Calculated properties

We ran HSE06 on r²SCAN geometries on SiGe (F-43m) with Ga on 6.25% of the Si sites (1.5×10²¹ cm⁻³) (ordered alloy, periodic array of neutral dopants, at the undoped r2SCAN lattice, no spin-orbit coupling) (remark: not checked against measurements) and found that its host-core-aligned shift of the valence band maximum (VBM) with doping is 0.198 eV, its unfolded weight at the valence band edge Ev is 95 %, its gallium character of the valence band edge is 5.6 %, its change in CBM energy due to doping, with the host atom cores as reference is 0.089 eV, its spectral weight retained by the conduction band edge is 99 % and its Ga-projected weight of the conduction-band edge is 2.6 %.
We ran PBEsol on HSE06 geometries on the fluorine–vacancy complex (F(C)–V(Si)) in 4H-silicon carbide (4H polytype, charge +1, spin 1, on the hexagonal site of Si and the quasi-cubic site of C, about Cs symmetry, nucleus: Si with 4 C at 1.83 to 1.91 Å, 1.83 Å from the atom with the most spin, mean of 2 alike, the higher in isotropic coupling's size of 2 such) (remark: the isotropic part lacks core polarization) and found that its Fermi-contact hyperfine coupling a for silicon-29 is 9.75 MHz and its A_dip(²⁹Si) (A∥ = A_iso + 2A_dip) is 0.00 MHz.
When the gas-phase dissociation MoO2(NEtMe) → MoO(NEtMe) + O is calculated with PBE0-D3(BJ)//ωB97X-D3(BJ) (remark: not checked against measurements), the energy required to break the bond at T = 0 K is 6.41 eV.
We ran DFT (r2SCAN) on the polar Pca2₁ phase of ZrO2 with 6.25 cat.% Sc and 6.25 cat.% Ta (zero pressure, one Zr28Sc2Ta2O64 SQS) (remark: not checked against measurements) and found that its Hill-averaged bulk modulus is 201 GPa and its VRH shear modulus is 105 GPa.
We ran LAK on r²SCAN geometries on an O atom (bonded to 2 In, 1 Ga and 1 Zn; 3.56 Å from the defect) at an O vacancy holding one H (charge -1; as H on metal; the missing O was bonded to 2 In, 1 Ga and 1 Zn; nearest metals In at 1.5 Å, In at 1.8 Å, In at 2.6 Å, In at 2.8 Å and Ga at 3.4 Å) in amorphous mixed oxide of indium, gallium and zinc in the atomic proportions 2:3:1 (remark: such values missed their lab check; a learned potential made the glass; metals trap two of the electrons, and in HSE06 such forms are almost never as stable as charge +1) and found that its ¹⁷O NMR quadrupolar coupling parameter C_Q is 3.14 MHz.
We ran LAK + Boltzmann transport on Al-terminated D022 Al3Ta(001) with a flat, clean surface ((1×1) surface cell) (remark: the same calculation in r2SCAN missed its lab check on pure metals) and found that its 1 - p (0 for a specular surface) is 0.017, its resistivity size-effect coefficient per surface, Δρ × t, thick-film limit is 1.63 μΩ cm nm, its diffuse scattering fraction 1 - p before relaxation (0 for specular scattering) is 0.014 and its dρ/d(1/t) per surface in the thick-film limit for specularity parameter p = 0 is 96.72 μΩ cm nm.
We ran ωB97M-V//ωB97X-D3(BJ) on the gas-phase dissociative ionization e⁻ + MoEtCl → MoEt⁺ (rearranged) + Cl + 2 e⁻ (remark: not checked against measurements) and found that its thermochemical threshold at 0 K is 10.99 eV.
When the reaction TaCp(CO)4* + H* → Ta(CO)4* + CpH* on Si-terminated TaSi2(10-12) is calculated with harmonic transition-state theory on r²SCAN+rVV10//rev-vdW-DF2 (remark: the same calculation in rev-vdW-DF2 missed its lab check on barriers; the surface itself rearranges; a lower path, on which other bonds change too, may exist; DFT didn't follow the whole path), the log10 of the forward rate coefficient in s⁻¹ per surface site at 200 °C, for unit coverages of the reactants is -5.3, the log10 of the forward rate coefficient in s⁻¹ per surface site at 300 °C, for unit coverages of the reactants is -2.0, the log10 of the forward rate coefficient in s⁻¹ per surface site at 400 °C, for unit coverages of the reactants is 0.3 and the log10(k_rev/s⁻¹) at 300 °C, per site at unit coverages is -7.8.
We ran optB88-vdW//rev-vdW-DF2 on the reaction Ru(Me-amd)2(CO)2* → Ru(CH3NC(CH3)NCH2)(Me-amd)(CO)2* + H* on Ru(10-15) (Me-amd: N,N'-dimethylacetamidinate) (remark: this method puts whole depositions too far uphill) and found that its reaction energy for separately adsorbed reactants and products is -0.24 eV.
We ran PBEsol ΔSCF on r²SCAN+rVV10 geometries on a surface Al atom (bonded to 5 O, and to F of the adsorbate; 1.3 Å below the adsorbate-free surface's top heavy atom; one of 2 alike) beside reacted SnF4 (split into F3HOSn (with OH from the slab, on O) and F (on Al)) on hydroxylated α-Al2O3(0001), with 15.3 bridging OH per nm² (coverage 0.73 per nm²) (remark: its lab check passed, but had no case like this; other products may be lower) and found that its ΔBE(Al 2p3/2) vs. the substrate peak is 0.42 eV.
We ran PBEsol on HSE06 geometries on the model's 6 O atoms bonded to one Hf and one Si in the amorphous SiO2 on the channel's upper face in a stack of HfO2/SiO2 on strained Si0.75Ge0.25(001) with the in-plane lattice constant of Si (remark: atoms' shifts narrowly missed their lab check; one small model of the interface; the alloy is an ordered stand-in) and found that its mean O 1s binding energy shift in the initial-state approximation with respect to the average line position within the amorphous SiO2 on top of the channel is -0.51 eV, its minimum initial-state O 1s BE shift vs. the mean BE inside a-SiO2 on the channel's top face is -0.94 eV and its maximum initial-state O 1s core-level shift relative to the mean line inside the amorphous SiO2 on the upper face of the channel is -0.14 eV.
We ran rev-vdW-DF2 on the Sb_Pt defect 1.0 Å beneath the Si-terminated (011) surface of PtSi (unit cell with b < a < c, Sb leaves the site during geometry optimization) (remark: this method missed its lab check on pure metals) and found that its ΔE_sub (Sb from SbH3(g) − 3/2 H2(g), Pt to Pt(s)) is -0.29 eV.
We ran HISS on interstitial O in amorphous InGaZnO4 (cooled at 3 K/ps) (at a site where it rests at charge 0 as a peroxide ion, with O bonded to Ga at 1.92 Å, In at 2.22 Å, and O bonded to Ga at 1.94 Å, In at 2.14 Å, Fermi level at the conduction band minimum, against ½O2) (remark: a learned potential made the glass; not checked against measurements, and a related check on crystals missed; a single hole may be bound too weakly; one site in one model) and found that its formation energy in charge state -1 is 0.03 eV.
When the dissociation of adsorbed Ru(CH3)Cl(CO)3 into adsorbed RuCl(CO)3 and CH3 on the Al-terminated RuAl(100) surface is calculated with harmonic transition-state theory on RPBE//rev-vdW-DF2 (remark: no saddle, as the path falls straight to the products), the log₁₀ of the forward rate constant kf (s⁻¹) at 200 °C is 10.0, the log₁₀ of the forward rate constant kf (s⁻¹) at 300 °C is 10.6, the log₁₀ of the forward rate constant kf (s⁻¹) at 400 °C is 10.9 and the log10(k_rev/s⁻¹) at 300 °C, per site at unit coverages is 2.9.
We ran CCSD(T)//ωB97X-D3(BJ) on GeF⁺ formation from gas-phase GeFI (e⁻ + GeFI → GeF⁺ + I + 2e⁻) (remark: not checked against measurements) and found that its thermochemical threshold at 0 K is 10.30 eV.
When the reaction GaH(g) + H* → GaH2* (insertion in a surface bond) at a surface In atom on H-covered (0001) surface of InN (H adatoms at 0.75 per surface atom, 1.30 nm² cell) is calculated with HSE06-D3(BJ)//r²SCAN+rVV10 (remark: not checked against measurements; its electronic state is in doubt), the activation energy for the back reaction is 0.03 eV.